Computed values

NiAl (Pm-3m), Mo on Al's site by r2SCAN meta-GGA (remark: not checked against measurements) → solution energy (against bulk Mo and bulk Al) 2.45 eV
La atom dissolved interstitially in amorphous LaAlO3, q = +3, midgap Fermi level, mean over the most stable site in each supercell by DD-PBE0 on r2SCAN geometries (remark: not checked against measurements; a learned potential made the glass) → solution energy (against a free La atom) -8.49 eV
N1 Ta1 (P-6m2), point defect Ru(N), Δμ_i ≤ 0 and vacancy E_f ≥ 0 as the only bounds on the rich limits, no limits from other compounds by PBEsol on r2SCAN geometries (remark: not checked against measurements; may not be converged with the cell's size) → solution energy (Ta-rich, Ru from bulk Ru) 8.42 eV, solution energy (N-rich, Ru from bulk Ru) 11.08 eV
Al1 C1 Ti2 (P63/mmc), point defect Si(Ti) by RPBE on r2SCAN geometries (remark: not checked against measurements) → solution energy (against bulk Si and bulk Ti) 2.78 eV
hydrogenated amorphous carbon (a-C:H) with 36% H (modelled as C96H54), one N2 molecule, at one cell's lowest site, centred 2.15 Å from the nearest atom of the undisturbed glass, closest contact N to H 2.16 Å by r2SCAN+rVV10 (remark: not checked against measurements; the glass is a bond-switching model; for the intact gas, which may also react with the glass) → solution energy (from the free gas, negative if bound) 0.23 eV, zero-point correction to the solution energy 0.05 eV
amorphous HfSiO4, one H2 molecule, at one cell's lowest site, centred 2.73 Å from the nearest atom of the undisturbed glass, closest contact H to O 2.54 Å by r2SCAN+rVV10 (remark: not checked against measurements; a learned potential made the glass) → solution energy (from the free gas, negative if bound) -0.21 eV, zero-point correction to the solution energy 0.08 eV
an extra Sn atom in fluorosilicate glass (SiOF) with 7% F, charge +1, Fermi level at mid-gap, mean over cells' lowest sites by r2SCAN+rVV10 on r2SCAN geometries (remark: not checked against measurements; the glass is a bond-switching model) → solution energy (against bulk Sn) 1.93 eV, solution energy (against a free Sn atom) -1.46 eV
IrSi (Pnma), N trapped at a vacancy of Ir, N next to 3 Si and 1 Ir, including the vacancy's formation, N taken from NH3 with release of H2, removed Ir referred to the pure element by PBEsol on rescaled r2SCAN geometries (remark: not checked against measurements) → solution energy (without zero-point energy) 2.91 eV, solution energy (with zero-point energy from r2SCAN) 2.51 eV